Computed values

| Formula | Case | Theory | Remark | Thermodynamic charge-state transition energy (+1/0) measured from the valence band top of amorphous Si3N4 [eV] | Thermodynamic charge-state transition energy (0/-1) measured from the valence band top of amorphous Si3N4 [eV] |
|---|---|---|---|---|---|
| near-interface V_N in a SiO2/Si3N4 stack | d_int = 1.8 Å (in a-Si3N4, from interface #1) | DFT (r2SCAN) | one site in one model; a metastable level in HSE06; the defect moves or rebonds away from this site; the same calculation in HSE06 missed its lab check | 1.76 | 1.73 |